ordered Mg<sub>0.5</sub>Cd<sub>0.25</sub>Zn<sub>0.25</sub>Te (Pm); PBEsol (remark: doubtful); static permittivity: 9.9
MgZnO2 (R3m); PBEsol; static permittivity: 7.6
O1-nickel dioxide, +1% biaxial strain parallel to (0001); PBE+D3(BJ) (remark: doubtful); static permittivity: 16.4
lanthanum lutetium oxide (LaLuO<sub>3</sub>) (P3m1), uniaxially strained by +2% along [0001]; PBEsol; static permittivity: 21.9 [expt.: unstrained LaLuO3 (perovskite, Pnma): static permittivity 22 (single crystal)]